With MACE-MPA-0 (machine-learned potential), we obtain for GeSiO4 (No. 216) a GH of 42.28 GPa, an isotropic Young's modulus in the Voigt–Reuss–Hill (VRH) scheme of 114.3 GPa, a C11 of 158.3 GPa, a C12 of 113.1 GPa, a C44 of 64.23 GPa and a Poisson's ratio (Voigt–Reuss–Hill average) of 0.351.